Simulation summary

## ZrRhGa in Pnma, (210) surface
PET-MAD, on structures that it relaxed and DFT didn't results
remark: on (210), nearest to Ga and Zr
N2 dissociation final-state energy EFS (adjacent fragments, ML potential energies and geometries): -0.47 eV